Simulation summary

Compound; System; Functional; Internuclear distance of the scissile Sn–N bond to the leaving group [angstrom]; Magnitude of the unstable-mode frequency [1/cm]; r(Sn–O, forming) [angstrom]; Entering group–reaction centre–leaving group angle [deg]
first transition state in the aqueous cleavage of the Sn-N bond of SnF3-NHSn(OH)3 (a cluster model of the oxidised surface of a nitride of Sn) by H2O2 (keeping its O-O bond); "3 further explicit waters, etchant at 1 mol/L, a path on which the metal first binds the new group; at this point: Sn-O forms"; B3LYP-D4/C-PCM; 2.105; 63; 2.950; 72